PBEsol gives RbKNaAs in F-43m, #216 (remark: doubtful) a static dielectric constant ε<sub>0</sub> of 19.1. r2SCAN+rVV10 gives NaSnI3 in Cmc21 a minimum optical phonon frequency ω<sub>min</sub> at the Γ point (imaginary modes negative) of 25.79 1/cm.